Mn4GaC2As in P-6m2 (spins ferromagnetic) was studied in AM05, where its density of states N(E) averaged over approximately E<sub>F</sub> ± 0.2 eV equals 0.622 states/eV per atom, its spin polarisation in the vicinity of the Fermi level equals -23.35 % and its largest on-site spin moment equals 1.751 μ_B.
Fe<sub>2</sub>Pd<sub>3</sub>Ni<sub>3</sub> in Pm (+1.5% biaxial strain in the (001) plane, other dimensions held) was studied in PBEsol, where its magnetic moment equals 1.06 μB/atom.
Within PBEsol, BaAl2HfO6 in R-3 is found to have a median photon energy hν for optical transitions of 10.10 eV.
Within HSE03, NbPt<sub>3</sub> in P2<sub>1</sub>/m (at 15 GPa) is found to have a density of states N(E) averaged over approximately E<sub>F</sub> ± 0.4 eV of 0.351 states/eV per atom.